DFT results

We ran r²SCAN+rVV10 on the reaction [C2H3O2]* + Mo(NMe2)4 → NMe2* + [C2H3O2]Mo(NMe2)3 (Mo(NMe2)4 = tetrakis(dimethylamido)molybdenum) at a full inhibitor layer of acetic acid (bound by AcOH + OH* → C2H3O2* + H2O; 3.4 per nm²), less one molecule per cell, on amorphous SiO2 with 4.1 OH per nm² (1.45 nm² cell) (remark: not checked against measurements; from a constrained structure, not a true saddle; one patch of a glass that a learned potential made; the slab has a lower form) and found that its transition-state energy (relative to the separated reactants) is -0.03 eV and its activation barrier (from the adsorbed state) is 0.71 eV.
When the reaction Hf(NMe2)4 → Hf(NMe2)3* + NMe2* (Hf(NMe2)4 = tetrakis(dimethylamido)hafnium) at a full inhibitor layer of N,N-dimethylaniline (bound by PhNMe2 → C8H10N* + ½ H2; 2.0 per nm²) on W(110) (clean surface) (cell footprint 1.48 nm²) is calculated with rev-vdW-DF2//r²SCAN+rVV10 (remark: not checked against measurements; from a constrained structure, not a true saddle), the transition-state energy (relative to the separated reactants) is 2.22 eV, the activation barrier (from the adsorbed state) is 2.99 eV and the shift of the transition-state energy by the inhibitor (inhibited less uninhibited surface, each at its best site) is 5.23 eV.
When the reaction [C3H7O]* + Hf(NMe2)4 → NMe2* + [C3H7O]Hf(NMe2)3 (Hf(NMe2)4 = tetrakis(dimethylamido)hafnium) at a full inhibitor layer of isopropanol (bound by iPrOH → C3H7O* + ½ H2; 3.8 per nm²) on bare Ru(0001) (1.57 nm² cell) is calculated with r²SCAN+rVV10 (remark: not checked against measurements; the top may be a constrained point on the way into the layer), the transition-state energy (relative to the separated reactants) is 0.91 eV.
We ran r²SCAN+rVV10 on the reaction Hf(NMe2)4 → Hf(NMe2)3* + NMe2* (Hf(NMe2)4 = tetrakis(dimethylamido)hafnium) at a full inhibitor layer of butanethiol (bound by BuSH → C4H9S* + ½ H2; 5.6 per nm²) on Cu(110) (clean surface) (cell footprint 1.08 nm²) (remark: not checked against measurements; a surface atom is drawn up, over an unknown barrier; from a constrained structure, not a true saddle; the inhibitors move aside, over an unknown barrier) and found that its transition-state energy (relative to the separated reactants) is 3.62 eV and its activation barrier (from the adsorbed state) is 4.17 eV.
When the reaction O-[C4H12NSi]* + HfCpCl3 → O-Hf(C5H5)Cl2* + [C4H12NSi]Cl (HfCpCl3 = trichloro(cyclopentadienyl)hafnium) at a full inhibitor layer of bis(dimethylamino)dimethylsilane (bound by SiMe2(NMe2)2 + H* → SiC4H12N* + C2H7N; 1.7 per nm²) on a-HfO2 slab with 6.7 surface OH per nm² (cell footprint 1.19 nm²) is calculated with rev-vdW-DF2//r²SCAN+rVV10 (remark: not checked against measurements; an unconfirmed saddle; one patch of a glass that a learned potential made), the transition-state energy (relative to the separated reactants) is 1.55 eV and the activation barrier (from the adsorbed state) is 2.04 eV.
When the reaction [C5H7O2]* + Ru(EtCp)2 → EtCp* + [C5H7O2]Ru(EtCp)* (Ru(EtCp)2 = bis(ethylcyclopentadienyl)ruthenium) at a full inhibitor layer of acetylacetone (enol) (bound by Hacac + OH* → C5H7O2* + H2O; 3.6 per nm²), less one molecule per cell, on a-Al2O3 slab with 7.2 surface OH per nm² (cell footprint 1.11 nm²) is calculated with optB88-vdW//r²SCAN+rVV10 (remark: not checked against measurements; from a constrained structure, not a true saddle; one patch of a glass that a learned potential made; the slab has a lower form), the transition-state energy (relative to the separated reactants) is 5.10 eV and the activation barrier (from the adsorbed state) is 6.05 eV.
When the reaction N-[C3H7Cl2Si]* + MoCl5 → N-MoCl4* + [C3H7Cl2Si]Cl at a full inhibitor layer of trichloro(propyl)silane (bound by Si(nPr)Cl3 + H* → SiC3H7Cl2* + HCl; 2.6 per nm²), less one molecule per cell, on amorphous Si3N4, surface groups: 4.3 NH2/nm² + 4.3 NH/nm² (cell footprint 1.16 nm²) is calculated with optB88-vdW//r²SCAN+rVV10 (remark: not checked against measurements; from a constrained structure, not a true saddle; its edge-sharing tetrahedra may be unusually reactive; one patch of a glass that a learned potential made; the slab has a lower form), the transition-state energy (relative to the separated reactants) is 1.70 eV and the activation barrier (from the adsorbed state) is 2.52 eV.
We ran optB88-vdW//r²SCAN+rVV10 on the reaction Mo(NtBu)2(NMe2)2 → Mo(NtBu)2(NMe2)* + NMe2* (Mo(NtBu)2(NMe2)2 = bis(tert-butylimido)bis(dimethylamido)molybdenum) at a full inhibitor layer of acetylacetone (enol) (bound by Hacac → C5H7O2* + ½ H2; 3.3 per nm²), less one molecule per cell, on Mo(110) (clean surface) (cell footprint 1.54 nm²) (remark: not checked against measurements) and found that its transition-state energy (relative to the separated reactants) is 0.78 eV, its activation barrier (from the adsorbed state) is 1.91 eV and its shift of the transition-state energy by the inhibitor (inhibited less uninhibited surface, each at its best site) is 4.80 eV.